Simulation summary

According to r²SCAN, Ti18Al5Sn7N9 (No. 1) has a mass density of 5.79 g/cm³, a ΔE vs. competing phases of 30 meV per atom, a cohesion energy of 5.43 eV atom⁻¹ and a density of states at the Fermi level of 0.32 per eV per atom.